PET-OMat-S (machine-learned potential) run on SnTl2HgI4 [#12] finished: bulk modulus = 9 GPa
DFT (PBEsol) run on Sn3GaPt2Ca2 [#8] finished: bulk modulus = 74 GPa
rev-vdW-DF2 run on GeBiTe3 [#162] finished: bulk modulus = 22 GPa
DFT (PBEsol) run on Al3In2PAs4 [#8] finished: bulk modulus = 68 GPa